AlIn3N4 (#156) by RPBE (remark: doubtful: the cell and its end members may not have kept one structure) → mixing energy relative to AlN and InN in the P63mc structure 94.34 meV/atom